Zn2TeSe in P-4m2, Zn vacancy hopping, ion charge: 2, path: the easiest that leads in all three directions by r2SCAN+rVV10 on a learned potential's paths → migration barrier in all three directions 1.24 eV
hexagonal perovskite Nb4Ba5O15, Ba vacancy hopping, ion charge: 2, path: the easiest that leads in all three directions by r2SCAN on a learned potential's paths → migration barrier in all three directions 4.55 eV
CdMg2TeSe2 in Cmc21, migration of the Se interstitial, path: the easiest that leads in all three directions by r2SCAN+rVV10 on a learned potential's paths → migration barrier in all three directions 0.51 eV
VTiN2 in P4/mmm, N vacancy hopping, path: the easiest that leads in all three directions by r2SCAN on a learned potential's paths → migration barrier in all three directions 3.42 eV
ZnPd12Ti3 in P4/mmm, Pd vacancy hopping, path: the easiest that leads in all three directions by r2SCAN on a learned potential's paths → migration barrier in all three directions 1.66 eV
pyroxmangite (manganese metasilicate) in P-1, Mn vacancy hopping, ion charge: 2, path: the easiest that leads in all three directions by r2SCAN+U on a learned potential's paths → migration barrier in all three directions 2.08 eV
orthorhombic barium metaniobate in C2221, O vacancy hopping, ion charge: -2, path: the easiest that leads in all three directions by r2SCAN on a learned potential's paths → migration barrier in all three directions 1.88 eV
Cu2TmGe2 in I4/mmm, migration of the Cu interstitial, path: the easiest that leads in all three directions by r2SCAN on a learned potential's paths → migration barrier in all three directions 0.54 eV
CaScO(BO3) in Pnma, Ca migration by the interstitial mechanism, charge: 2, path: the easiest that leads in all three directions by r2SCAN on a learned potential's paths → migration barrier in all three directions 0.85 eV
ReHo3B7 in Cmcm, B vacancy hopping, path: the easiest that leads in all three directions by r2SCAN on a learned potential's paths → migration barrier in all three directions 3.44 eV
Ni7ZnAs2 in I4/mmm, Ni migration by the interstitial mechanism, path: the easiest that leads in all three directions by r2SCAN on a learned potential's paths → migration barrier in all three directions 3.63 eV
double perovskite calcium magnesium tungstate, O vacancy hopping, ion charge: -2, path: the easiest that leads in all three directions by r2SCAN on a learned potential's paths → migration barrier in all three directions 1.48 eV
monoclinic arsenic telluride, migration of the Te interstitial, path: the easiest that leads in all three directions by r2SCAN+rVV10 on a learned potential's paths → migration barrier in all three directions 1.45 eV
AgVP2Se6 in P1, Ag migration by the interstitial mechanism, charge: 1, path: the easiest that leads in all three directions by r2SCAN+rVV10 on a learned potential's paths → migration barrier in all three directions 0.59 eV
6H-zinc sulfide, Zn vacancy hopping, ion charge: 2, path: the easiest that leads in all three directions by r2SCAN on a learned potential's paths → migration barrier in all three directions 1.25 eV
A-lanthanum oxide, La vacancy hopping, ion charge: 3, path: the easiest that leads in all three directions by r2SCAN on a learned potential's paths → migration barrier in all three directions 2.50 eV
Ruddlesden-Popper dicalcium manganate in I41/acd, O vacancy hopping, ion charge: -2, path: the easiest that leads in all three directions by r2SCAN+U on a learned potential's paths → migration barrier in all three directions 1.54 eV
iron monoboride in Cmcm, B vacancy hopping, path: the easiest that leads in all three directions by r2SCAN on a learned potential's paths → migration barrier in all three directions 3.20 eV
sodium tetrachlorogallate in P212121, Cl vacancy hopping, ion charge: -1, path: the easiest that leads in all three directions by r2SCAN+rVV10 on a learned potential's paths → migration barrier in all three directions 0.74 eV
1T-HfSe2 in P-3m1, Se migration by the vacancy mechanism, charge: -2, path: the easiest that leads in all three directions by r2SCAN+rVV10 on a learned potential's paths → migration barrier in all three directions 2.41 eV
rock-salt calcium selenide in Fm-3m, migration of the Se interstitial, path: the easiest that leads in all three directions by r2SCAN+rVV10 on a learned potential's paths → migration barrier in all three directions 0.38 eV
CdMgTe2 in R3m, migration of the Mg interstitial, ion charge: 2, path: the easiest that leads in all three directions by r2SCAN+rVV10 on a learned potential's paths → migration barrier in all three directions 0.86 eV
orthorhombic barium disilicide in Pnma, Ba vacancy hopping, path: the easiest that leads in all three directions by r2SCAN on a learned potential's paths → migration barrier in all three directions 1.23 eV
MoLuO4 in C2/c, Lu vacancy hopping, ion charge: 3, path: the easiest that leads in all three directions by r2SCAN+U on a learned potential's paths → migration barrier in all three directions 4.26 eV
Zn7CdSe8 in F-43m, migration of the Se interstitial, path: the easiest that leads in all three directions by r2SCAN on a learned potential's paths → migration barrier in all three directions 0.15 eV
Fe4ScP2 in P42/mnm, Fe vacancy hopping, path: the easiest that leads in all three directions by r2SCAN on a learned potential's paths → migration barrier in all three directions 1.12 eV
ilmenite-type zinc metatitanate in R-3, Zn vacancy hopping, ion charge: 2, path: the easiest that leads in all three directions by r2SCAN on a learned potential's paths → migration barrier in all three directions 0.77 eV
calcium pyrovanadate in P-1, Ca vacancy hopping, ion charge: 2, path: the easiest that leads in all three directions by r2SCAN on a learned potential's paths → migration barrier in all three directions 1.36 eV
GaCdSbS in R3m, migration of the S interstitial, path: the easiest that leads in all three directions by r2SCAN+rVV10 on a learned potential's paths → migration barrier in all three directions 0.88 eV
AlGaN2 in P3m1, migration of the Al interstitial, ion charge: 3, path: the easiest that leads in all three directions by r2SCAN on a learned potential's paths → migration barrier in all three directions 1.77 eV
C14 Mg2Ca, migration of the Mg interstitial, path: the easiest that leads in all three directions by r2SCAN on a learned potential's paths → migration barrier in all three directions 0.17 eV
orthorhombic CuSrO2, Sr vacancy hopping, ion charge: 2, path: the easiest that leads in all three directions by r2SCAN on a learned potential's paths → migration barrier in all three directions 3.47 eV